Simulation summary

When Ga0.75In0.25Sb (alloy, F-43m) is measured, the band gap is 0.5 eV (polycrystal, 300 K, electrical and optical). When InGa3Sb4 (indium gallium antimonide) (No. 121) (I-42m order) is calculated with PBE, the theoretical band gap is 0.0 eV.
We ran PBE0@PBE on NaLiC2 (sodium lithium carbide) (No. 15) (+0.75% biaxial strain in the (001) plane) and found that its theoretical band gap is 5.5 eV.
When InAl5Sb2As4 (No. 25) is calculated with PBEsol, the theoretical band gap is 0.6 eV.
When SrI2 (strontium iodide) (No. 225) is calculated with PBE, the theoretical band gap is 3.2 eV.